Formula & Symmetry & Theory & Average in-plane hole effective mass (r2SCAN) [m_0] \\
\hline
CuSe$_{2}$Br & P2$_{1}$/c & derived from a calculation of effective masses (r2SCAN on HSE06+D3's structure, without spin-orbit coupling) & 1.25 \\
β-SnS & Cmcm & derived from a calculation of effective masses (r2SCAN on HSE06+D3's structure, without spin-orbit coupling) & 0.07 \\
Ga$_{3}$Cu$_{3}$Te$_{2}$I$_{8}$ & C222 & derived from a calculation of effective masses (r2SCAN on HSE06+D3's structure, without spin-orbit coupling) & 0.77 \\
ordered SnSe$_{0.5}$S$_{0.5}$ & Pmc2$_{1}$ & derived from a calculation of effective masses (r2SCAN on HSE06+D3's structure, without spin-orbit coupling) & 0.27 \\
AgSbI$_{4}$ & C2/m & derived from a calculation of effective masses (r2SCAN on HSE06+D3's structure, without spin-orbit coupling) & 0.92 \\
Si$_{4}$CH$_{3}$Cl & P3 & derived from a calculation of effective masses (r2SCAN on HSE06+D3's structure, without spin-orbit coupling) & 0.45 \\
AlGeSe & P-3m1 & derived from a calculation of effective masses (r2SCAN on HSE06+D3's structure, without spin-orbit coupling) & 0.26 \\
YSeI & Pmmn & r2SCAN & 0.87 \\
SmSI-type HfNCl & - & derived from a calculation of effective masses (r2SCAN on HSE06+D3's structure, without spin-orbit coupling) & 1.31 \\